Relaxed structures from a DFT study of the reaction Si-O-H* + SiCl4 → Si-O-SiCl3* + HCl (next cycle's ligand exchange; following O-H* + SiCl4 → O-SiCl3* + HCl and then O-SiCl3* + H2O → O-SiCl2(OH)* + HCl and then O-SiCl2(OH)* + H2O → O-SiCl(OH)2* + HCl and then O-SiCl(OH)2* + H2O → O-Si(OH)3* + HCl; the grafted Si is bonded to one O of the surface) on α-cristobalite SiO2(101) with 4.9 single silanols per nm²

They can include metastable forms, forms that only their symmetry keeps from distorting, and reference structures, such as a clean host or a free molecule. Many lattices were held, and may come from another functional. Learned potentials proposed many of the starting structures, and made any amorphous part.

A slab (4 Cl, 18 H, 67 O and 34 Si atoms), relaxed in r2SCAN+rVV10 with the first 40 atoms held:
123
Lattice="12.8567 0 0 -2.0524 12.6918 0 0 0 27.5" pbc="T T F"
H 7.08 2.814 6
H 3.353 5.987 6
H -0.375 9.16 6
H 8.755 12.333 6
H 1.73 0.184 6.474
H 10.859 3.357 6.474
H 7.132 6.53 6.474
H 3.405 9.703 6.474
O 5.86 1.102 7.332
O 2.133 4.275 7.332
O 11.262 7.448 7.332
O 7.535 10.621 7.332
Si 6.589 2.542 7.355
Si 2.862 5.715 7.355
Si -0.866 8.888 7.355
Si 8.264 12.061 7.355
Si 2.254 0.294 7.843
O 9.266 0.518 7.774
Si 11.383 3.467 7.843
O 5.539 3.691 7.774
Si 7.656 6.64 7.843
O 1.812 6.864 7.774
Si 3.929 9.813 7.843
O 10.942 10.037 7.774
O 0 2.816 7.898
O 9.129 5.989 7.898
O 5.402 9.162 7.898
O 1.675 12.335 7.898
Si 5.232 0.017 8.345
O 2.383 1.84 8.29
Si 1.505 3.19 8.345
O 11.512 5.013 8.29
Si 10.634 6.363 8.345
O 7.785 8.186 8.29
Si 6.907 9.536 8.345
O 4.058 11.358 8.29
O 7.806 2.577 8.414
O 4.078 5.75 8.414
O 0.351 8.923 8.414
O 9.48 12.096 8.414
Si 5.384 4.897 8.845
Si 10.773 11.236 8.847
Si 9.105 1.718 8.853
O 10.41 2.671 8.866
O 6.682 5.855 8.863
Si 1.651 8.065 8.854
O 2.952 9.024 8.866
O -0.774 12.186 8.87
O 5.211 0.621 9.847
O 1.538 3.789 9.847
O 10.687 7.022 9.814
O 6.942 10.203 9.814
O 8.897 1.147 10.349
O 5.234 4.323 10.344
O 1.479 7.47 10.347
O 10.508 10.637 10.321
O 9.332 5.274 11.204
O 5.492 8.531 11.193
Si 4.633 0.431 11.343
Si 0.925 3.552 11.321
Si 10.049 6.725 11.259
Si 6.299 9.931 11.262
O 0.168 2.125 11.363
O 1.776 11.724 11.442
O -0.11 4.751 11.647
O 8.977 7.877 11.616
O 3.657 1.661 11.725
O 5.282 11.121 11.653
Si 5.774 4.579 11.85
Si 11.076 10.771 11.827
Si 9.466 1.315 11.858
Si 1.988 7.673 11.874
O -0.307 10.118 11.885
O 10.931 0.661 11.987
O 7.233 3.935 12.091
O 3.469 7.065 12.089
O 5.904 6.148 12.205
O 9.599 2.87 12.277
Si 5.006 7.484 12.335
O 2.096 9.239 12.25
O -1.617 12.32 12.257
O 5.864 0.479 12.394
Si 12.458 1.007 12.393
O 2.099 3.629 12.435
Si 8.789 4.264 12.356
O 11.217 6.776 12.377
O 7.473 9.913 12.374
Si 1.167 10.553 12.383
Si 8.769 9.02 12.747
O 8.453 0.533 12.85
Si 3.463 2.851 12.813
O 4.72 3.857 12.827
Si -0.331 5.908 12.761
O 0.959 6.879 12.839
O 10.07 9.981 12.822
Si 5.1 12.274 12.772
O 9.009 4.977 13.806
O 5.208 8.178 13.797
O -0.252 1.581 13.903
O 1.127 11.012 13.914
H 9.909 4.926 14.163
O -0.716 5.239 14.197
H 6.108 8.135 14.154
O 8.397 8.32 14.17
O 4.784 11.607 14.232
O 3.28 2.29 14.327
H 8.753 7.437 14.328
H 4.928 10.656 14.32
H 0.185 0.984 14.531
H -0.197 4.486 14.498
H 4.019 1.773 14.707
H 2.183 1.114 14.985
Cl 6.782 2.509 15.084
H 3.262 12.336 15.099
O 1.886 0.241 15.323
Si 1.062 11.861 15.284
O 4.485 0.063 15.397
O 0.876 10.752 16.449
Si 6.631 2.316 17.092
H 0.704 11.071 17.337
Cl 7.157 0.444 17.639
Cl 4.734 2.703 17.671
Cl 7.878 3.646 17.967

A slab (4 Cl, 18 H, 67 O and 34 Si atoms), relaxed in r2SCAN+rVV10 with the first 40 atoms held:
123
Lattice="12.8567 0 0 -2.0524 12.6918 0 0 0 27.5" pbc="T T F"
H 7.08 2.814 6
H 3.353 5.987 6
H -0.375 9.16 6
H 8.755 12.333 6
H 1.73 0.184 6.474
H 10.859 3.357 6.474
H 7.132 6.53 6.474
H 3.405 9.703 6.474
O 5.86 1.102 7.332
O 2.133 4.275 7.332
O 11.262 7.448 7.332
O 7.535 10.621 7.332
Si 6.589 2.542 7.355
Si 2.862 5.715 7.355
Si -0.866 8.888 7.355
Si 8.264 12.061 7.355
Si 2.254 0.294 7.843
O 9.266 0.518 7.774
Si 11.383 3.467 7.843
O 5.539 3.691 7.774
Si 7.656 6.64 7.843
O 1.812 6.864 7.774
Si 3.929 9.813 7.843
O 10.942 10.037 7.774
O 0 2.816 7.898
O 9.129 5.989 7.898
O 5.402 9.162 7.898
O 1.675 12.335 7.898
Si 5.232 0.017 8.345
O 2.383 1.84 8.29
Si 1.505 3.19 8.345
O 11.512 5.013 8.29
Si 10.634 6.363 8.345
O 7.785 8.186 8.29
Si 6.907 9.536 8.345
O 4.058 11.358 8.29
O 7.806 2.577 8.414
O 4.078 5.75 8.414
O 0.351 8.923 8.414
O 9.48 12.096 8.414
Si 5.384 4.896 8.845
Si 10.773 11.236 8.847
Si 9.105 1.718 8.852
O 10.41 2.671 8.867
O 6.682 5.856 8.864
Si 1.651 8.065 8.853
O 2.952 9.024 8.867
O -0.774 12.187 8.871
O 5.217 0.623 9.847
O 1.536 3.788 9.847
O 10.683 7.02 9.816
O 6.939 10.205 9.813
O 8.897 1.139 10.345
O 5.239 4.315 10.342
O 1.473 7.474 10.346
O 10.513 10.638 10.322
O 9.325 5.285 11.218
O 5.497 8.533 11.199
Si 4.63 0.428 11.338
Si 0.921 3.554 11.321
Si 10.048 6.732 11.265
Si 6.299 9.936 11.263
O 0.154 2.131 11.36
O 1.777 11.718 11.425
O -0.107 4.758 11.647
O 8.984 7.89 11.624
O 3.645 1.652 11.715
O 5.282 11.127 11.656
Si 5.775 4.569 11.85
Si 11.08 10.778 11.828
Si 9.464 1.313 11.854
Si 1.99 7.678 11.869
O -0.306 10.121 11.894
O 10.926 0.652 11.987
O 7.235 3.93 12.099
O 3.471 7.069 12.074
O 5.898 6.14 12.193
O 9.608 2.871 12.254
Si 5.007 7.479 12.333
O 2.099 9.241 12.253
O -1.613 12.329 12.252
O 5.853 0.477 12.398
Si 12.452 1.01 12.391
O 2.096 3.622 12.435
Si 8.791 4.258 12.359
O 11.218 6.778 12.382
O 7.475 9.925 12.373
Si 1.172 10.557 12.379
Si 3.459 2.839 12.808
O 4.723 3.836 12.82
Si -0.327 5.913 12.763
O 0.963 6.884 12.838
Si 8.77 9.035 12.751
O 10.072 9.995 12.827
Si 5.096 12.28 12.774
O 8.442 0.549 12.85
O 9.014 4.94 13.823
O 5.209 8.166 13.799
O 12.596 1.583 13.901
O 1.146 11.033 13.906
H 9.918 4.898 14.169
O -0.7 5.25 14.204
H 6.106 8.106 14.163
O 8.389 8.352 14.179
O 4.785 11.62 14.237
O 3.283 2.274 14.32
H 4.938 10.672 14.335
H 8.799 7.506 14.394
H 0.165 0.981 14.533
H -0.16 4.519 14.522
H 4.004 1.728 14.697
H 2.16 1.11 14.992
Cl 2.962 5.745 15.144
H 3.259 12.368 15.125
O 1.876 0.233 15.33
Si 1.064 11.868 15.283
O 4.476 0.088 15.414
Cl 6.232 5.263 15.537
O 0.888 10.745 16.437
Si 4.445 5.417 16.474
H 0.714 11.051 17.329
Cl 4.083 3.701 17.482
Cl 4.516 6.963 17.777

A slab (3 Cl, 17 H, 67 O and 34 Si atoms), relaxed in r2SCAN+rVV10 with the first 40 atoms held:
121
Lattice="12.8567 0 0 -2.0524 12.6918 0 0 0 27.5" pbc="T T F"
H 7.08 2.814 6
H 3.353 5.987 6
H -0.375 9.16 6
H 8.755 12.333 6
H 1.73 0.184 6.474
H 10.859 3.357 6.474
H 7.132 6.53 6.474
H 3.405 9.703 6.474
O 5.86 1.102 7.332
O 2.133 4.275 7.332
O 11.262 7.448 7.332
O 7.535 10.621 7.332
Si 6.589 2.542 7.355
Si 2.862 5.715 7.355
Si -0.866 8.888 7.355
Si 8.264 12.061 7.355
Si 2.254 0.294 7.843
O 9.266 0.518 7.774
Si 11.383 3.467 7.843
O 5.539 3.691 7.774
Si 7.656 6.64 7.843
O 1.812 6.864 7.774
Si 3.929 9.813 7.843
O 10.942 10.037 7.774
O 0 2.816 7.898
O 9.129 5.989 7.898
O 5.402 9.162 7.898
O 1.675 12.335 7.898
Si 5.232 0.017 8.345
O 2.383 1.84 8.29
Si 1.505 3.19 8.345
O 11.512 5.013 8.29
Si 10.634 6.363 8.345
O 7.785 8.186 8.29
Si 6.907 9.536 8.345
O 4.058 11.358 8.29
O 7.806 2.577 8.414
O 4.078 5.75 8.414
O 0.351 8.923 8.414
O 9.48 12.096 8.414
Si 5.383 4.897 8.846
Si 10.773 11.236 8.847
Si 9.105 1.718 8.853
O 10.41 2.67 8.866
O 6.682 5.854 8.864
Si 1.651 8.064 8.854
O 2.952 9.024 8.866
O -0.774 12.186 8.87
O 5.224 0.633 9.843
O 1.535 3.785 9.848
O 10.686 7.018 9.816
O 6.936 10.198 9.817
O 8.895 1.144 10.348
O 5.227 4.322 10.345
O 1.482 7.469 10.347
O 10.504 10.642 10.321
O 9.328 5.269 11.201
O 5.49 8.518 11.197
Si 4.624 0.42 11.326
Si 0.917 3.546 11.319
Si 10.046 6.719 11.26
Si 6.293 9.921 11.264
O 0.153 2.121 11.357
O 1.768 11.708 11.368
O -0.114 4.747 11.645
O 8.973 7.872 11.614
O 3.64 1.641 11.715
O 5.275 11.111 11.658
Si 11.064 10.774 11.83
Si 9.452 1.312 11.861
Si 5.768 4.565 11.852
Si 1.981 7.672 11.877
O -0.318 10.123 11.889
O 10.915 0.652 11.997
O 7.23 3.927 12.082
O 3.462 7.069 12.104
O 5.889 6.132 12.216
O 2.083 9.242 12.245
O 9.596 2.867 12.273
Si 5.002 7.476 12.344
Si 1.166 10.564 12.344
O -1.632 12.322 12.267
O 5.833 0.45 12.402
Si 12.443 1.01 12.394
O 2.094 3.613 12.432
Si 8.783 4.259 12.353
O 11.209 6.766 12.382
O 7.465 9.902 12.377
Si 8.763 9.011 12.748
O 8.425 0.541 12.847
Si 3.456 2.83 12.806
O 4.723 3.824 12.826
Si -0.336 5.899 12.766
O 0.952 6.872 12.833
O 10.057 9.981 12.819
Si 5.085 12.263 12.777
O 8.995 4.969 13.806
O 5.214 8.172 13.804
O -0.26 1.604 13.896
O 1.165 11.092 13.857
H 9.893 4.917 14.169
O -0.713 5.219 14.197
H 6.115 8.13 14.158
O 8.399 8.31 14.172
O 4.778 11.603 14.241
O 3.269 2.265 14.319
H 8.749 7.425 14.331
H 4.925 10.653 14.338
H -0.203 4.454 14.485
H 0.114 0.995 14.551
H 4.013 1.782 14.723
H 2.145 1.103 14.993
H 3.266 12.333 15.166
O 1.873 0.223 15.333
Cl -0.909 8.604 15.317
Si 1.066 11.881 15.262
O 4.488 0.045 15.48
Cl 2.358 8.275 15.724
O 0.844 10.755 16.415
Si 0.682 9.156 16.451
Cl 0.388 8.581 18.362

A slab (3 Cl, 17 H, 67 O and 34 Si atoms), relaxed in r2SCAN+rVV10 with the first 40 atoms held:
121
Lattice="12.8567 0 0 -2.0524 12.6918 0 0 0 27.5" pbc="T T F"
H 7.08 2.814 6
H 3.353 5.987 6
H -0.375 9.16 6
H 8.755 12.333 6
H 1.73 0.184 6.474
H 10.859 3.357 6.474
H 7.132 6.53 6.474
H 3.405 9.703 6.474
O 5.86 1.102 7.332
O 2.133 4.275 7.332
O 11.262 7.448 7.332
O 7.535 10.621 7.332
Si 6.589 2.542 7.355
Si 2.862 5.715 7.355
Si -0.866 8.888 7.355
Si 8.264 12.061 7.355
Si 2.254 0.294 7.843
O 9.266 0.518 7.774
Si 11.383 3.467 7.843
O 5.539 3.691 7.774
Si 7.656 6.64 7.843
O 1.812 6.864 7.774
Si 3.929 9.813 7.843
O 10.942 10.037 7.774
O 0 2.816 7.898
O 9.129 5.989 7.898
O 5.402 9.162 7.898
O 1.675 12.335 7.898
Si 5.232 0.017 8.345
O 2.383 1.84 8.29
Si 1.505 3.19 8.345
O 11.512 5.013 8.29
Si 10.634 6.363 8.345
O 7.785 8.186 8.29
Si 6.907 9.536 8.345
O 4.058 11.358 8.29
O 7.806 2.577 8.414
O 4.078 5.75 8.414
O 0.351 8.923 8.414
O 9.48 12.096 8.414
Si 5.383 4.896 8.846
Si 10.773 11.236 8.847
Si 9.105 1.718 8.852
O 10.41 2.671 8.867
O 6.682 5.854 8.864
Si 1.651 8.064 8.855
O 2.951 9.025 8.866
O -0.774 12.186 8.87
O 5.223 0.634 9.842
O 1.536 3.786 9.847
O 10.684 7.018 9.816
O 6.937 10.201 9.815
O 8.894 1.143 10.347
O 5.229 4.321 10.345
O 1.484 7.469 10.348
O 10.504 10.641 10.322
O 9.328 5.273 11.208
O 5.495 8.52 11.197
Si 4.627 0.424 11.328
Si 0.918 3.55 11.319
Si 10.047 6.722 11.263
Si 6.295 9.924 11.263
O 0.156 2.124 11.357
O 1.771 11.712 11.379
O -0.114 4.749 11.645
O 8.978 7.877 11.618
O 3.645 1.646 11.718
O 5.276 11.112 11.658
Si 11.068 10.775 11.829
Si 9.455 1.311 11.859
Si 5.771 4.567 11.852
Si 1.986 7.67 11.878
O -0.314 10.123 11.885
O 10.919 0.652 11.991
O 7.231 3.924 12.083
O 3.468 7.069 12.106
O 5.896 6.134 12.213
O 2.086 9.24 12.247
O 9.599 2.867 12.269
Si 5.008 7.477 12.344
Si 1.168 10.562 12.346
O -1.626 12.323 12.263
O 5.84 0.457 12.399
Si 12.446 1.01 12.391
O 2.095 3.618 12.432
Si 8.784 4.258 12.356
O 11.213 6.77 12.383
O 7.47 9.91 12.374
Si 8.766 9.019 12.749
O 8.431 0.54 12.847
Si 3.457 2.837 12.808
O 4.724 3.831 12.828
Si -0.334 5.901 12.766
O 0.958 6.87 12.836
O 10.064 9.984 12.822
Si 5.088 12.266 12.775
O 8.995 4.958 13.813
O 5.223 8.172 13.804
O 12.597 1.599 13.895
O 1.159 11.08 13.862
H 9.894 4.91 14.173
O -0.712 5.223 14.198
H 6.127 8.135 14.152
O 8.394 8.327 14.175
O 4.778 11.608 14.239
O 3.268 2.274 14.321
H 4.914 10.656 14.336
H 8.767 7.456 14.358
H 0.115 0.988 14.547
H -0.196 4.467 14.495
H 4.01 1.781 14.721
H 2.142 1.104 14.993
H 3.27 12.34 15.143
O 1.875 0.223 15.331
Cl -0.856 8.582 15.346
Si 1.071 11.885 15.259
O 4.492 0.054 15.456
Cl 2.416 8.307 15.75
O 0.862 10.768 16.424
Si 0.727 9.167 16.475
Cl 0.442 8.599 18.388

A slab (3 Cl, 17 H, 67 O and 34 Si atoms), relaxed in r2SCAN+rVV10 with the first 40 atoms held:
121
Lattice="12.8567 0 0 -2.0524 12.6918 0 0 0 27.5" pbc="T T F"
H 7.08 2.814 6
H 3.353 5.987 6
H -0.375 9.16 6
H 8.755 12.333 6
H 1.73 0.184 6.474
H 10.859 3.357 6.474
H 7.132 6.53 6.474
H 3.405 9.703 6.474
O 5.86 1.102 7.332
O 2.133 4.275 7.332
O 11.262 7.448 7.332
O 7.535 10.621 7.332
Si 6.589 2.542 7.355
Si 2.862 5.715 7.355
Si -0.866 8.888 7.355
Si 8.264 12.061 7.355
Si 2.254 0.294 7.843
O 9.266 0.518 7.774
Si 11.383 3.467 7.843
O 5.539 3.691 7.774
Si 7.656 6.64 7.843
O 1.812 6.864 7.774
Si 3.929 9.813 7.843
O 10.942 10.037 7.774
O 0 2.816 7.898
O 9.129 5.989 7.898
O 5.402 9.162 7.898
O 1.675 12.335 7.898
Si 5.232 0.017 8.345
O 2.383 1.84 8.29
Si 1.505 3.19 8.345
O 11.512 5.013 8.29
Si 10.634 6.363 8.345
O 7.785 8.186 8.29
Si 6.907 9.536 8.345
O 4.058 11.358 8.29
O 7.806 2.577 8.414
O 4.078 5.75 8.414
O 0.351 8.923 8.414
O 9.48 12.096 8.414
Si 5.382 4.897 8.847
Si 1.646 8.063 8.85
Si 10.775 11.237 8.845
Si 9.105 1.719 8.852
O 10.411 2.671 8.866
O 6.682 5.853 8.865
O 2.952 9.018 8.868
O -0.773 12.189 8.869
O 5.231 0.631 9.844
O 1.547 3.791 9.845
O 10.689 7.02 9.814
O 6.945 10.169 9.832
O 1.429 7.46 10.331
O 10.525 10.641 10.319
O 8.901 1.148 10.35
O 5.22 4.336 10.352
O 9.341 5.266 11.197
Si 4.651 0.396 11.331
O 0.172 2.113 11.336
Si 0.934 3.538 11.315
Si 10.058 6.717 11.262
O 5.504 8.513 11.251
Si 6.338 9.901 11.299
O 1.825 11.668 11.373
O 8.988 7.866 11.629
O 3.646 1.596 11.732
O -0.104 4.725 11.653
O 5.329 11.103 11.685
Si 1.97 7.628 11.847
Si 11.099 10.779 11.822
Si 9.472 1.317 11.858
Si 5.764 4.552 11.862
O -0.283 10.122 11.878
O 10.936 0.654 11.983
O 3.445 6.981 11.98
O 7.235 3.926 12.062
O 2.108 9.189 12.239
O 9.609 2.873 12.273
Si 8.786 4.26 12.344
O 5.859 6.11 12.283
Si 4.952 7.447 12.33
Si 1.209 10.525 12.341
O -1.596 12.328 12.254
O 5.866 0.441 12.399
Si 12.465 1.007 12.377
O 2.112 3.591 12.428
O 11.228 6.754 12.377
O 7.507 9.868 12.411
Si 3.462 2.794 12.813
O 4.738 3.778 12.832
Si -0.331 5.877 12.772
O 0.965 6.842 12.839
Si 8.826 8.998 12.784
O 10.095 10.002 12.814
Si 5.121 12.265 12.786
O 8.455 0.55 12.856
O 8.964 4.974 13.8
O 5.073 8.207 13.767
O -0.239 1.611 13.877
O 1.218 11.036 13.86
H 9.86 4.968 14.167
O -0.709 5.199 14.203
O 8.674 8.311 14.238
O 3.263 2.239 14.328
H 8.593 7.35 14.265
O 4.804 11.622 14.256
H 5.064 10.702 14.395
H 0.084 0.99 14.545
H -0.246 4.393 14.456
H 4.915 7.704 14.57
H 4.003 1.748 14.732
H 2.141 1.034 14.984
H 3.299 12.326 15.156
O 1.895 0.15 15.328
Si 1.109 11.835 15.257
Cl -0.945 8.622 15.375
O 4.513 0.027 15.466
Cl 2.28 8.111 15.835
O 0.925 10.71 16.42
Si 0.649 9.131 16.509
Cl 0.321 8.638 18.436

A slab (3 Cl, 17 H, 67 O and 34 Si atoms), relaxed in r2SCAN+rVV10 with the first 40 atoms held:
121
Lattice="12.8567 0 0 -2.0524 12.6918 0 0 0 27.5" pbc="T T F"
H 7.08 2.814 6
H 3.353 5.987 6
H -0.375 9.16 6
H 8.755 12.333 6
H 1.73 0.184 6.474
H 10.859 3.357 6.474
H 7.132 6.53 6.474
H 3.405 9.703 6.474
O 5.86 1.102 7.332
O 2.133 4.275 7.332
O 11.262 7.448 7.332
O 7.535 10.621 7.332
Si 6.589 2.542 7.355
Si 2.862 5.715 7.355
Si -0.866 8.888 7.355
Si 8.264 12.061 7.355
Si 2.254 0.294 7.843
O 9.266 0.518 7.774
Si 11.383 3.467 7.843
O 5.539 3.691 7.774
Si 7.656 6.64 7.843
O 1.812 6.864 7.774
Si 3.929 9.813 7.843
O 10.942 10.037 7.774
O 0 2.816 7.898
O 9.129 5.989 7.898
O 5.402 9.162 7.898
O 1.675 12.335 7.898
Si 5.232 0.017 8.345
O 2.383 1.84 8.29
Si 1.505 3.19 8.345
O 11.512 5.013 8.29
Si 10.634 6.363 8.345
O 7.785 8.186 8.29
Si 6.907 9.536 8.345
O 4.058 11.358 8.29
O 7.806 2.577 8.414
O 4.078 5.75 8.414
O 0.351 8.923 8.414
O 9.48 12.096 8.414
Si 5.384 4.896 8.846
Si 10.773 11.237 8.846
Si 9.105 1.718 8.852
O 10.41 2.671 8.867
O 6.682 5.855 8.864
Si 1.652 8.065 8.854
O 2.952 9.025 8.867
O -0.773 12.187 8.871
O 5.225 0.636 9.842
O 1.535 3.786 9.848
O 10.682 7.017 9.818
O 6.934 10.201 9.816
O 8.894 1.137 10.344
O 5.229 4.318 10.344
O 1.485 7.47 10.348
O 10.509 10.641 10.321
O 9.318 5.281 11.217
O 5.491 8.523 11.201
Si 4.625 0.427 11.325
Si 0.914 3.555 11.319
Si 10.043 6.727 11.265
Si 6.291 9.927 11.264
O 0.145 2.133 11.357
O 1.769 11.715 11.37
O -0.112 4.76 11.642
O 8.978 7.887 11.621
O 3.641 1.648 11.712
O 5.271 11.116 11.658
Si 11.07 10.783 11.829
Si 9.453 1.31 11.855
Si 5.769 4.564 11.852
Si 1.986 7.675 11.877
O -0.314 10.129 11.894
O 10.916 0.649 11.995
O 7.228 3.922 12.091
O 3.465 7.071 12.108
O 5.892 6.132 12.208
O 2.089 9.246 12.242
O 9.599 2.867 12.258
Si 5.007 7.475 12.345
Si 1.172 10.568 12.345
O -1.622 12.333 12.258
O 5.834 0.458 12.402
Si 12.442 1.014 12.39
O 2.09 3.617 12.434
Si 8.782 4.256 12.36
O 11.209 6.774 12.385
O 7.464 9.916 12.376
Si 8.765 9.031 12.749
O 8.427 0.544 12.845
Si 3.453 2.835 12.805
O 4.718 3.831 12.827
Si -0.335 5.909 12.765
O 0.954 6.881 12.835
O 10.061 9.998 12.821
Si 5.084 12.269 12.775
O 8.996 4.941 13.821
O 5.222 8.163 13.808
O 12.594 1.602 13.895
O 1.177 11.093 13.859
H 9.897 4.896 14.177
O -0.711 5.228 14.197
H 6.126 8.123 14.157
O 8.392 8.348 14.18
O 4.776 11.614 14.241
O 3.266 2.266 14.317
H 4.935 10.667 14.348
H 8.806 7.505 14.397
H 0.109 0.989 14.547
H -0.194 4.471 14.49
H 4.011 1.783 14.72
H 2.144 1.096 14.994
H 3.276 12.344 15.159
O 1.881 0.217 15.339
Cl -0.879 8.611 15.295
Si 1.079 11.882 15.264
O 4.497 0.054 15.476
Cl 2.385 8.275 15.737
Si 0.702 9.156 16.448
O 0.867 10.755 16.42
Cl 0.379 8.57 18.351

A slab (3 Cl, 17 H, 67 O and 34 Si atoms), relaxed in r2SCAN+rVV10 with the first 40 atoms held:
121
Lattice="12.8567 0 0 -2.0524 12.6918 0 0 0 27.5" pbc="T T F"
H 7.08 2.814 6
H 3.353 5.987 6
H -0.375 9.16 6
H 8.755 12.333 6
H 1.73 0.184 6.474
H 10.859 3.357 6.474
H 7.132 6.53 6.474
H 3.405 9.703 6.474
O 5.86 1.102 7.332
O 2.133 4.275 7.332
O 11.262 7.448 7.332
O 7.535 10.621 7.332
Si 6.589 2.542 7.355
Si 2.862 5.715 7.355
Si -0.866 8.888 7.355
Si 8.264 12.061 7.355
Si 2.254 0.294 7.843
O 9.266 0.518 7.774
Si 11.383 3.467 7.843
O 5.539 3.691 7.774
Si 7.656 6.64 7.843
O 1.812 6.864 7.774
Si 3.929 9.813 7.843
O 10.942 10.037 7.774
O 0 2.816 7.898
O 9.129 5.989 7.898
O 5.402 9.162 7.898
O 1.675 12.335 7.898
Si 5.232 0.017 8.345
O 2.383 1.84 8.29
Si 1.505 3.19 8.345
O 11.512 5.013 8.29
Si 10.634 6.363 8.345
O 7.785 8.186 8.29
Si 6.907 9.536 8.345
O 4.058 11.358 8.29
O 7.806 2.577 8.414
O 4.078 5.75 8.414
O 0.351 8.923 8.414
O 9.48 12.096 8.414
Si 9.101 1.719 8.849
Si 10.774 11.238 8.85
O 10.41 2.667 8.868
Si 5.382 4.895 8.851
O 6.682 5.852 8.864
Si 1.651 8.066 8.854
O 2.955 9.02 8.867
O -0.773 12.187 8.87
O 5.244 0.644 9.838
O 1.542 3.791 9.843
O 10.681 7.003 9.823
O 6.958 10.18 9.821
O 8.861 1.142 10.338
O 10.518 10.667 10.34
O 5.212 4.331 10.353
O 1.459 7.494 10.355
O 9.306 5.248 11.205
O 5.515 8.466 11.18
O 1.762 11.651 11.229
Si 4.611 0.374 11.3
O 0.136 2.096 11.287
Si 0.92 3.517 11.306
Si 10.035 6.693 11.262
Si 6.297 9.882 11.255
O -0.112 4.717 11.644
O 8.972 7.855 11.62
O 5.264 11.064 11.616
O 3.605 1.568 11.704
Si 9.393 1.293 11.856
Si 5.715 4.532 11.881
Si 1.951 7.679 11.89
Si 11.038 10.804 11.863
O 10.861 0.633 11.978
O -0.341 10.167 11.973
O 7.192 3.92 12.102
O 3.437 7.087 12.098
O 9.543 2.842 12.291
O 5.829 6.095 12.285
Si 4.981 7.465 12.345
O 2.039 9.24 12.304
Si 1.175 10.603 12.312
O -1.697 12.347 12.336
O 5.788 0.341 12.411
Si 12.379 1.044 12.35
O 2.075 3.534 12.432
Si 8.745 4.246 12.36
O 11.198 6.731 12.386
O 7.455 9.875 12.386
O 8.376 0.502 12.833
Si 3.431 2.729 12.834
O 4.675 3.758 12.827
Si -0.344 5.864 12.763
O 0.928 6.861 12.839
Si 8.756 8.99 12.756
O 10.041 9.975 12.836
Si 5.06 12.186 12.765
O 1.268 11.336 13.742
O 12.501 1.793 13.793
O 8.975 4.968 13.807
O 5.184 8.218 13.782
H 9.879 4.922 14.154
O -0.709 5.18 14.196
H 6.061 8.124 14.181
O 8.423 8.281 14.183
H 4.987 10.482 14.196
O 4.844 11.44 14.203
O 3.37 2.158 14.336
H 8.701 7.361 14.285
H -0.259 4.355 14.413
H 12.21 1.3 14.569
H 2.788 1.435 14.593
Si 1.233 11.233 15.356
H 3.448 11.548 15.426
H -0.308 9.604 15.609
O 0.264 12.499 15.812
O 0.58 9.848 15.884
O 2.68 11.409 16.007
Cl 10.211 11.887 15.982
Si 1.082 0.032 16.812
Cl 0.763 2.019 17.004
Cl -0.656 11.889 18.617
